Calculated properties

α-Al2O3 (R-3c), interstitial iridium atom (Ir_i), charge-state-specific ground-state geometry by HSE06 (remark: the supercell may bias an open shell's anisotropy; not checked against measurements) -> ΔE_form at ε_vol = -1.5% (hydrostatic), q = +2, EF at VBM 466 meV, ΔE_form at ε_vol = +1.5% (hydrostatic), q = +2, EF at VBM -452 meV, change in defect formation energy at -2% biaxial strain in the (001) plane for charge state +2, with the Fermi level at the VBM 889 meV, change in defect formation energy at +2% biaxial strain in the (001) plane for charge state +2, with the Fermi level at the VBM -449 meV, strain-induced shift in formation energy for the lowest-energy defect orientation, uniaxial stress along [100], -1% strain, q = +2, EF = E_VBM 136 meV, strain-induced shift in formation energy for the lowest-energy defect orientation, uniaxial stress along [100], +1% strain, q = +2, EF = E_VBM -107 meV